Computed values

Formula  Symmetry  Case  Theory  Remark  Result
hydroxyl-terminated alpha-Al2O3 (0001) (15.3 bridging OH per nm²) at a HCl coverage of 0.7 per nm²  -  1.37 nm² supercell  rev-vdW-DF2//r2SCAN+rVV10  -  change in vacuum level on surface modification, aligned to the potential in the slab interior 1.05 eV
hydrogenated amorphous silicon carbide (SiC:H) with 42% H (modelled as Si40C44H60)  -  reaction Si-C + NH3 → Si-NH2 + H-C of one molecule with one Si-C bond, at one 1.88 Å bond picked as typical, with the attacked Si bonded to 4 C, and the leaving C to 2 H and 2 Si at angles of 107°, 108° and 111° to the bond  r2SCAN on r2SCAN+rVV10 geometries  barely checked against measurements; the glass is a bond-switching model; probably about 0.2 eV too low, to judge by coupled cluster on molecules  transition state energy ETS (referenced to the free gas and pristine glass) 3.76 eV; barrier height from the molecule's lowest-energy configuration adjacent to the bond 3.89 eV
reaction Ru(C6H6)* → Ru* + C6H6* on Ru/Si-terminated CsCl-type RuSi(110)  -  -  harmonic transition-state theory on optB88-vdW//rev-vdW-DF2  the same calculation in rev-vdW-DF2 missed its lab check on barriers; only an estimate, as no saddle converged  log10 of the rate constant of the forward reaction in s⁻¹ at 200 °C -4.5; log10 of the rate constant of the forward reaction in s⁻¹ at 300 °C -1.4; log10 of the rate constant of the forward reaction in s⁻¹ at 400 °C 0.8; log10 of the site-normalized backward rate constant in s⁻¹ at unit coverages, 300 °C 13.1
one Ir atom on free-standing monolayer h-BN with a four-atom hole (one N and its three neighbours) whose 6 rim atoms are replaced by O  -  -  r2SCAN+rVV10  not checked against measurements; assumes that the spin changes freely  cross-layer diffusion barrier starting at the landing site 0.96 eV
gas-phase dissociative ionization e⁻ + MgEt(OH) → MgEt + OH⁺ + 2 e⁻  -  -  r2SCAN-D4//ωB97X-D3(BJ)  not checked against measurements  thermochemical threshold at 0 K 17.50 eV
oxygen vacancy near the a-HfO2/a-InGaZnO4 interface  -  in the amorphous InGaZnO4, 1.0 Å away from interface 1  DFT-HSE06  one site in one model; one charge is only metastable; the glass itself may hold the carrier; includes a wider rearrangement of the stack; a lower structure may be missing; this method missed its lab check  +2/0 trap level above the valence band edge of amorphous InGaZnO4 3.50 eV
4H-silicon carbide  P63mc, No. 186  cobalt interstitial  r2SCAN with HSE06 band edges  a lower state may be missing; less sure for a partly filled d or f shell; a charge may not be stable; the host's gap may be too narrow  (+/0) thermodynamic transition level above the valence band edge 1.68 eV; (+/0) thermodynamic transition level below the conduction band edge 1.46 eV; (0/-) thermodynamic transition level above the valence band edge 1.83 eV; (0/-) thermodynamic transition level below the conduction band edge 1.31 eV
Rh–Au pair (neutral atoms, isolated)  -  lowest electronic state found, relative to the separated-atom limit  scalar-relativistic CCSD(T)  not checked against measurements  energy relative to the separated atoms at R = 1.5 Å 28.45 eV; energy relative to the separated atoms at R = 1.6 Å 17.63 eV; energy relative to the separated atoms at R = 1.8 Å 5.774 eV; energy relative to the separated atoms at R = 2 Å 0.716 eV; energy relative to the separated atoms at R = 2.2 Å -1.471 eV; energy relative to the separated atoms at R = 2.4 Å -2.188 eV
Be–Os pair (neutral atoms, isolated)  -  head-on impact, CM-frame energies, lowest electronic state obtained  scalar-relativistic Hartree-Fock  not checked against measurements; lacks spin-orbit coupling, which matters here  distance of closest approach at 1 eV 1.715 Å; distance of closest approach at 3 eV 1.552 Å; distance of closest approach at 10 eV 1.308 Å; distance of closest approach at 30 eV 1.052 Å; distance of closest approach at 100 eV 0.796 Å
gallium(III) nitride  -  nitrogen–gallium divacancy, charge -1, spin 1/2, about C1 symmetry, nucleus: Ga with 4 N at 1.92 to 1.96 Å, 1.92 Å from the atom with the most spin, the lower in isotropic coupling's size of 2 such  PBEsol on HSE06 geometries  the isotropic part lacks core polarization  ⁶⁹Ga isotropic hyperfine coupling -77.1 MHz; Ga-69 dipolar hyperfine constant A_dip (A∥ = A_iso + 2A_dip) 1.29 MHz
the gas-phase dissociative ionization e⁻ + SiHMe2 → SiHMe + CH3⁺ + 2 e⁻  -  -  CCSD(T)//ωB97X-D3(BJ)  not checked against measurements  thermochemical threshold at 0 K 12.50 eV
Pt(111)/w-Al0.67Sc0.33N(0001)/Pt(111) capacitor in short circuit  -  8 cation planes thick, ordered alloy with zigzag chains of the rarer cation, fcc Pt strained to fit the film, abrupt single-domain model, with 2/3 N added for each outermost cation at its top interface, at the top electrode  RPBE on r2SCAN+rVV10 geometries  the same calculation in r2SCAN+rVV10 missed its lab check; an electrode reconstructed; includes any change in the interface's bonding  change in electron barrier height on polarisation reversal (pointing away from the electrode minus towards it) 0.12 eV